First-principles data

tetragonal K₂NaNbSe₄ (space group No. 121) was studied in HSE, where its electron effective mass equals 0.84 m_e.
Within LDA, orthorhombic AlGaO₂Cl₂ (space group No. 25) is found to have an electron effective mass of 0.43 m_e.
monoclinic YScAl₂N₄ (space group No. 10) was studied in SCAN, where its electron effective mass equals 0.37 m_e.
Within TASK, tetragonal Sr₄Sb₂O (space group No. 107) is found to have an electron effective mass of 0.26 m_e.
Within GGA-PBEsol, orthorhombic Cs₂Rb₂NaAg₃S₄ (space group No. 42) is found to have an electron effective mass of 0.22 m_e.
trigonal BaAl₂SnO₆ (space group No. 164) was studied in r2SCAN+rVV10, where its electron effective mass equals 0.44 m_e.
tetragonal B₂NP (space group No. 115) (biaxial ε∥ = +0.8%, (001) plane) was studied in GGA-PBEsol (remark: doubtful: the gap is so narrow that the bands may be inverted), where its electron effective mass equals 0.24 m_e.
Within GGA-PBEsol, tetragonal Rb₂ZnGeS₄ (space group No. 121) is found to have an electron effective mass of 0.64 m_e.
Within r2SCAN+rVV10, monoclinic ordered Sn₀.₂₅Ge₀.₃₇₅Si₀.₃₇₅ (space group No. 8) is found to have an electron effective mass of 0.24 m_e.
Within GGA-PBEsol, orthorhombic Lu₃ScS₃O₄ (space group No. 38) is found to have an electron effective mass of 0.27 m_e.
Within r²SCAN, trigonal In₃GaAl₂As₆ (space group No. 156) is found to have an electron effective mass of 0.05 m_e.
Y2In2GaN5 (space group R-3m) was studied in HISS, where its electron effective mass equals 0.22 m_e.
tetragonal Rb₂ZnGeSe₄ (space group No. 121) was studied in r²SCAN, where its electron effective mass equals 0.55 m_e.
orthorhombic NaAcPb₂Se₃S (space group No. 71) was studied in r²SCAN, where its electron effective mass equals 0.16 m_e.
Within LDA, monoclinic Zn₃SeTeS (space group No. 9) is found to have an electron effective mass of 0.10 m_e.
Within GGA-PBEsol, tetragonal CsRbCdZrO₄ (space group No. 82) is found to have an electron effective mass of 0.50 m_e.
Within TASK, monoclinic GaScAl₂N₄ (space group No. 8) is found to have an electron effective mass of 0.56 m_e.
Within LDA, orthorhombic ordered Rb₀.₆Li₀.₄I (space group No. 71) is found to have an electron effective mass of 0.28 m_e.
Within GGA-PBEsol, monoclinic Be₂Cd₂ZnHgS₆ (space group No. 8) is found to have an electron effective mass of 0.17 m_e.
Within r²SCAN, YAgTe2 (space group P2/m) is found to have an electron effective mass of 0.39 m_e.
ScGaIn2S6 (space group Pm) was studied in GGA-PBEsol, where its electron effective mass equals 0.37 m_e.
Within OFR2, trigonal Na₂La₂SSe₃ (space group No. 156) is found to have an electron effective mass of 0.65 m_e.
Within LDA, rhombohedral Mg₂Zn₃SSe₄ (space group No. 160) is found to have an electron effective mass of 0.12 m_e.
cubic Ba₂ZrPbO₆ (space group No. 225) was studied in TM, where its electron effective mass equals 0.38 m_e.